First-principles data

Within r2SCAN+rVV10, MgZnS₂ (#33) is found to have a D_calc of 3.05 g/cm³, a ΔE vs. competing phases of 38 meV atom⁻¹ and a cohesive energy E_c of 3.71 eV atom⁻¹.
Within r2SCAN+U+rVV10, KMnPO₄·H₂O (010) (#31) is found to have a valence band maximum below the vacuum level of 3.81 eV.
Within r2SCAN, Cu2Sb (P4/nmm) is found to have a G-modulus of 41 GPa and a modulus of elasticity of 108 GPa. Experimentally, Cu2Sb (P4/nmm) has a Young's modulus of 101 GPa (intermetallic grain in 70Bi-20Sb-10Cu solder, nanoindentation).
Within r2SCANh, Be₁₆Si₁₆SbAs₁₅P₁₆ (#1) is found to have a calculated band gap of 1.75 eV.
Within r2SCAN, La₈Ag₇CuO₁₆ (113̄) (#2) is found to have a specific surface energy of 0.57 J/m^2.
Within r2SCAN+rVV10, CNSOF₅ (031) (#62) is found to have a specific surface energy of 0.11 J/m^2.
Within r2SCAN, TlCu₂O₂ (010) (#57) is found to have a specific surface energy of 0.12 J/m^2.
Pd5Cu2Al (Pbam) was studied in r2SCAN, where its enthalpy of formation equals -0.40 eV atom⁻¹.
AgCuGa₂Se₄ (#82) was studied in an optimally tuned hybrid (PBE-based), where its optimally tuned α_SR equals 30.4 % and its spread Ω of the Wannier function used in the optimal tuning equals 2.51 Å².
Ta₅NbC₆ (#12) was studied in r2SCAN, where its D_calc equals 13.30 g/cm³, its ΔE vs. competing phases equals 5 meV atom⁻¹, its cohesive energy E_c equals 8.34 eV atom⁻¹ and its density of states at the Fermi level equals 0.28 per eV per atom.
The (10-13) surface of TiV3C2As2 (P3m1) was studied in PBEsol, where its specific surface energy equals 2.04 J/m^2.
Within G0W0 with spin-orbit coupling, Sr₄Nb₂O₉ (#176) is found to have a calculated band gap of 6.18 eV.
Within r2SCAN, Co₄MnS₈ (#12) is found to have a D_calc of 4.48 g/cm³, a ΔE vs. competing phases of 57 meV atom⁻¹, a cohesive energy E_c of 4.05 eV atom⁻¹ and a density of states at the Fermi level of 0.37 per eV per atom.
Interstitial N in Ag2AlBS4 (I-4) was studied in the study of a defect (r2SCAN, against HSE06's band edges), where its defect formation energy E_f (E_F at midgap, most favorable chemical potentials) equals 3.56 eV and its interstitial formation energy at mid-gap (elemental reference) equals 1.82 eV.
Within r2SCAN, BaMgNi₂ (101) (#51) is found to have a specific surface energy of 0.50 J/m^2.
Within r2SCAN+U, CuNiMnO₄ (#95) is found to have a bulk elastic modulus of 183 GPa.